Simulation summary

Formula; Space group; Case; Method; Remark; Result
bilayer of GaSe-type In2SSe (S-In-In-Se from the bottom) sliding from AbbA BaaB to AbbA CbbC stacking; -; site order: bottom to top, uppercase = anion; r2SCAN+rVV10; -; a (fixed at the monolayer value) 3.930 Å
gas-phase dissociation AsCl2(OtBu) → AsCl(OtBu) + Cl; -; -; CCSD(T)//ωB97X-D3(BJ); not checked against measurements; bond dissociation energy (BDE) at 0 K 3.29 eV
O/Cl-Ge(111) (one Cl atop every surface Ge, 1.6 O per nm²); -; removal of one surface atom as GeO(g), 1.25 nm² supercell; HSE06//r2SCAN+rVV10; "not checked against measurements; a rebuilt layer, which a real surface needn't reach; an upper bound"; removal energy at the easiest site found, with any ligands taken from the surface 2.98 eV
(001)-oriented LaNiO3/P4mm-PbZr0.5Ti0.5O3/LaNiO3 heterostructure with LaO-terminated electrodes under short-circuit boundary conditions; -; t = 17 cation planes, (Zr,Ti)O2 at both ends, ordered alloy, cubic perovskite LaNiO3 electrode adopting the film lattice, abrupt interfaces, monodomain; PBEsol on r2SCAN+rVV10 geometries; "the same calculation in r2SCAN+rVV10 missed its lab check; the electrode is strained by up to 5.1%; sensitive to spin; carriers spilled into the film in r2SCAN+rVV10, so barriers and fields reflect a pinned band edge, not the interface; includes any change in the interface's bonding"; ΔΦ_B for electrons (P away from electrode − P toward electrode) 1.70 eV
surface reaction Al(CH3)2Cl(a) → Al(CH3)Cl(a) + CH3(a) on Al-terminated RuAl(100) with F preadsorbed at 13.0 atoms nm⁻²; -; supercell area of 1.07 nm²; rev-vdW-DF2; "this method missed its lab check on clean surfaces' barriers; the barrier may be too high, as the path starts above the reactants' lowest state; the surface itself rearranges; the layer rearranges into a higher form than its reference, and a lower one may exist; any barrier to entering the layer is left out"; TS energy vs. gas-phase reactant -0.67 eV
substitutional Al on Ta sites at the (10-11) twin boundary of WC-type TaN; -; 0.90 nm² per solute atom; DFT (PBEsol); not checked against measurements; min E_seg vs. substitutional solute in bulk TaN (E_seg < 0: segregation favored) -1.01 eV
pristine In0.5Ga0.5As (110) facet; -; "surface Ga atom (bonded to 3 As, and to O of the adsorbate; 0.6 Å below the adsorbate-free surface's top heavy atom) beside intact adsorbed H2O, areal coverage of 0.69 per square nanometer"; r2SCAN ΔSCF on r2SCAN+rVV10 geometries; "its lab check passed, but had no case like this; the alloy is an ordered stand-in; its calibration, in a metal, may not carry over"; binding energy E_b of the gallium 2p3/2 level with respect to the vacuum level of the surface without adsorbates (calibrated to one measured line) 1121.96 eV
reaction NH3* → NH2* + H* on Mo(110) with 1.1 toluene per nm² preadsorbed; -; supercell area of 1.75 nm²; optB88-vdW//rev-vdW-DF2; the same calculation in rev-vdW-DF2 missed its lab check on clean surfaces' barriers; "energy barrier for the surface reaction from the adsorbed initial state 0.73 eV; E_a,rev (from separately adsorbed products) 1.66 eV"
adsorbate-free rutile-type SnO2(110); -; ordered monolayer of the thiol C6HF5S (R-SH → RS* + H*, R = pentafluorophenyl, H* on a surface anion), grafting density 2.33 molecules/nm², 1 per simulation cell; optB88-vdW on rev-vdW-DF2 geometries; "this kind of calculation missed its lab check; sensitive to the slab's thickness; such changes were mostly too negative"; work function change upon coating (vacuum level shift, no band bending) -0.38 eV
cubic diamond (C); -; aluminum–sulfur defect pair (Al_{C}–S_{C}), most favourable atomic arrangement for each defect charge; DD-r2SCAN; -; "transition level ε(+1/0) measured from the VBM 4.10 eV; pressure coefficient of the (+1/0) transition level relative to the valence band maximum 9 meV/GPa; ∂(E_CBM − ε(+1/0))/∂P -4 meV/GPa"
the gas-phase dissociation FeCpMe(CO)2 → FeMe(CO)2 + Cp; -; -; B2GP-PLYP-D3(BJ)//ωB97X-D3(BJ); "not checked against measurements; the double hybrid and the other functionals disagree; a ground state's spin is unsure; spin-contaminated"; bond dissociation energy (BDE) at 0 K 4.75 eV
gaseous SiF4(NHMe2); -; name: (dimethylamine)tetrafluorosilicon; binary-encounter-Bethe (BEB) theory on G0W0 levels//ωB97X-D3(BJ); not checked against measurements; "electron collisional ionisation rate coefficient in a Maxwellian plasma with kT_e = 2 eV 6.1e-17 m³/s; electron collisional ionisation rate coefficient in a Maxwellian plasma with kT_e = 3 eV 8.9e-16 m³/s; electron collisional ionisation rate coefficient in a Maxwellian plasma with kT_e = 5 eV 9.3e-15 m³/s; electron collisional ionisation rate coefficient in a Maxwellian plasma with kT_e = 10 eV 6.9e-14 m³/s"
an extra He atom in amorphous TaN; -; in one cell, at the highest saddle of the easiest endless path, with nearby atoms Ta 1.91, N 2.08, Ta 2.27 Å away, without zero-point energy; r2SCAN meta-GGA; "not checked against measurements; one hop may have a higher saddle; an unconverged hop may be higher; for H in metallic glasses such barriers are mostly above the measured ones; a learned potential made the glass"; "activation energy for helium permeation per atom, relative to the gas 3.57 eV; diffusion energy barrier 2.90 eV"
amorphous multicomponent oxide with In, Ga and Zn cations in a mole ratio of 3:2:1; -; "In atom (neighbours O at 2.05, 2.16, 2.19, 2.21, 2.36 and 2.60 Å; nearest metal Zn at 3.18 Å; 4.51 Å from the defect) at an O vacancy with one H 3.1 Å away (charge 0; as H on metal; the missing O was bonded to 2 In and 2 Ga; the metals nearest to the vacant site are Zn at 2.2 Å, In at 2.2 Å, In at 2.3 Å, In at 2.5 Å and Ga at 3.6 Å)"; LAK on r2SCAN geometries; "not checked against measurements; a learned potential made the glass; it may ionize in a larger cell; the isotropic part lacks core polarization; this form is never the stable one in HSE06"; "isotropic hyperfine interaction with the indium-115 nucleus 289 MHz; ¹¹⁵In hyperfine coupling tensor principal component (smallest in magnitude) 287 MHz; ¹¹⁵In A-tensor principal value (middle by absolute value) 287 MHz; principal value of A(¹¹⁵In) with the largest magnitude 294 MHz"
Ga vacancy near the SiO2 interface on both polar faces of GaN; -; GaN (0001) Ga-face against SiO2, interface 1, 0.6 Å into GaN, site bonded to 3 N + 1 O; HSE06 hybrid DFT; "one site in one model; this method missed its lab check"; isotropic 14N hyperfine parameter at the most spin-polarized atom in charge state -2 36.1 MHz
Al3V; I4/mmm; interstitial N next to a vacancy of Al, vacancy on the 2b Al site, D022 structure; RPBE; not checked against measurements; "relative formation energy of N (most stable site = 0) under extreme Al-rich conditions, at which a native defect forms at no energy cost 1.41 eV; relative formation energy of N (most stable site = 0) under extreme V-rich conditions, at which a native defect forms at no energy cost 0.00 eV; ΔE_f relative to the most stable N site (midpoint chemical potentials) 0.35 eV"
monoclinic ZrO2; -; carbon–germanium defect pair (C_{O}–Ge_{Zr}), charge +1, spin 1/2, on the O site with 4 Zr at a mean 2.21 Å, about C1 symmetry, nucleus: O with 1 C at 1.41 Å and 3 Zr at 2.15 to 2.43 Å, 1.41 Å from the atom with the most spin; DD-PBE0 on HSE06 geometries; this charge is never the stable one; "¹⁷O hyperfine coupling (A_xx + A_yy + A_zz)/3 -13.6 MHz; ¹⁷O anisotropic HFCC A_aniso (A∥ = A_iso + 2A_aniso) -21.9 MHz; quadrupolar coupling constant χ of oxygen-17 -7.24 MHz; Voronoi atomic spin population ρ 0.124 electrons"
amorphous-phase SiO2, θ(F) = 4.1 nm⁻²; -; "etch step (*O)SiF3 + Cl(g) → *O• + SiClF3(g) (Cl• breaking the last Si-O back bond, from the Si side; once the site has reacted with 2 HF), initial bond lengths at one Si site: Si–F 1.56, 1.57, 1.57 Å, Si–O 1.60 Å, cell area 1.45 nm²"; transition-state theory on r2SCAN+rVV10; "this method missed its lab check on barriers; one patch of a glass that a learned potential made; one site of one small amorphous model; semilocal DFT tends to lower or remove radicals' barriers; the products lie above the transition state; the surface is metastable, as it has a lower form; without the halogen atom's spin-orbit coupling"; "log10(rate/s⁻¹) per free site, from the gas at 1 Torr and 25 °C -14.5; log10(rate/s⁻¹) per free site, from the gas at 1 Torr and 250 °C -6.6; log10(rate/s⁻¹) per free site, from the gas at 1 Torr and 600 °C -2.3"
molybdenum interstitial in amorphous Sc2O3; -; q = +4 e, averaged over the simulation cells; r2SCAN meta-GGA; a learned potential made the glass; "Bader atomic charge of Mo at the TS of the hop 2.17 e; net spin moment at the migration saddle point 2 Bohr magnetons; shortest interatomic distance to Mo at the migration transition state 1.85 Å; transition-state strain energy of the glass matrix for migration 11.46 eV"
a shorted capacitor of polar (Pca21) Hf0.5Zr0.5O2 (001) between Hf(0001) electrodes; -; 8 cation planes thick, ordered alloy, hcp Hf strained to fit the film, abrupt single-domain model, polarization counted from cubic fluorite, polarized from bottom to top, with one O moved from the film's outermost layer into the electrode at the bottom interface, one per 79 Å², neutral cell, planes counted from the interface that the polarization points away from; r2SCAN+rVV10; "not checked against measurements; the electrode is strained by up to 5.1%"; "DOS(E_F) of cation plane 1 0.10 per eV per cation; DOS(E_F) of cation plane 2 0.0049 per eV per cation; DOS(E_F) of cation plane 3 0.00046 per eV per cation; DOS(E_F) of cation plane 4 6e-05 per eV per cation; DOS(E_F) of cation plane 5 0.00014 per eV per cation; DOS(E_F) of cation plane 6 0.0018 per eV per cation"
tetragonal Ru2Al3; I4/mmm, #139; magnesium diffusing by the vacancy mechanism, replacing ruthenium, with a ruthenium-site vacancy as its partner; r2SCAN meta-GGA; not checked against measurements; vacancy–solute binding energy, positive for attraction 0.39 eV
clean IrO2(110) slab; -; "etch step *Ir + *OH + HBr(g) → *Ir-Br + H2O(g) (HBr turning OH into H2O; once the site has reacted with 1 HBr), 1.20 nm² supercell"; rev-vdW-DF2//r2SCAN+rVV10; "not checked against measurements; a better way to the gas may need less"; desorption energy of the volatile product 2.22 eV
MgO; Fm-3m; Ga on Mg's site next to a vacancy of O, charge 0, spin 1/2, about C4v symmetry, nucleus: O with 6 Mg at 2.10 to 2.11 Å, 4.51 Å from the atom with the most spin, mean of 4 alike; HSE06 hybrid DFT; the sign means little, as η is near 1; "quadrupolar coupling constant χ of oxygen-17 -0.18 MHz; EFG asymmetry (V_xx − V_yy)/V_zz 0.95"
fluorinated α-Al2O3(0001), with 15.3 bridging F per nm²; -; recoil ejection of Al from the surface, kick along the outward normal to the Al atom, which has 6 Al-O bonds to the surface and lies 2.89 Å below the highest atom, 1.37 nm² cell at 0 K; PBEsol on r2SCAN geometries; not checked against measurements; energy required to fully detach neutral Al without re-optimisation of any atomic positions 17.43 eV